Simulation summary

We ran rev-vdW-DF2 on Ru(cyclo[CH2CHCHCHCHCH]) adsorbed on Al-terminated RuAl(100) and found that its d_min(Ru–Al), adsorbate Ru to surface Al is 2.50 Å, its minimum Ru(ads)-Ru(surf) bond distance is 2.96 Å, its maximum Ru-C bond length within the adsorbate is 2.31 Å and its max. C-C bond length (adsorbate) is 1.52 Å.